DFT results

unsupported 2-cation-layer (111) slab cleaved from ferroelectric o-ZrO₂ (Pca21), polar axis c, with 4 H2O taken up on each face and 1 × (H⁺ taken off on the positive face and H⁺ added on the negative face) per 46 Å² cell / r2SCAN+rVV10 (remark: not checked against measurements) / mean distance from OH to its 2 neighboring cations at the surface with negative polarization charge 2.23 angstrom / average QTAIM charge of OH with 2 cation neighbors at the surface with negative polarization charge -0.71 e / mean Bader charge of H2O bound to no cations (at the polarization's negative face) -0.02 e / mean bond distance of H₂O with 1 neighboring cation at the surface with negative polarization charge 2.36 angstrom / mean Bader charge on H₂O bonded to 1 cation at the negative polar face 0.00 e
Sn(NMe2)4 adsorbed on bare InP(110), coverage 0.68 per nm², intact / r2SCAN+rVV10 (remark: this method missed its lab check; partly dissociated, with a bond stretched by over 18%; at best metastable, as a reacted form is lower in r2SCAN+rVV10) / ΔE_ads (negative means binding) -2.30 eV
AlIr (Pm3̄m), V_Ir-V_Al divacancy / r2SCAN + transition-state theory with r2SCAN vibrations (remark: this method missed its lab check on diffusion in compounds; a lower path may exist) / base-10 logarithm of the defect diffusivity in cm²/s at 300 °C -27.4
o-Hf₀.₅Zr₀.₅O₂(100) on a-SiO₂, Zr atom (bonded to 6 O at 1.99 to 2.20 Å; 2.4 Å from the defect's centre; 3.8 Å into the orthorhombic Hf0.5Zr0.5O2 from the interface) at an O vacancy (charge +2; 3.0 Å into the orthorhombic Hf0.5Zr0.5O2 from the interface) in a stack / PBEsol ΔSCF on HSE06 geometries (remark: atoms' shifts narrowly missed their lab check; one small model of the interface; the alloy is an ordered stand-in) / ΔEB(Zr 3d) relative to the same atom in the defect-free system 0.39 eV / initial-state contribution to the Zr 3d core-level shift relative to the same atom without the defect 0.43 eV / screening part of the defect-induced Zr 3d core-level shift (same atom, with vs. without the defect) -0.04 eV